DFT results

[r2SCAN molecular dynamics] bare InAs(110), recoil ejection of In from the surface, kick along the outward normal to the In atom, which has 3 In-As bonds to the surface and lies 0.72 Å below the highest atom, 1.57 nm² cell at 0 K (remark: not checked against measurements): estimated outward kinetic energy of the ejected In atom after a recoil of 6.49 eV = 0.33 eV, estimated outward kinetic energy of the ejected In atom after a recoil of 7.999 eV = 1.95 eV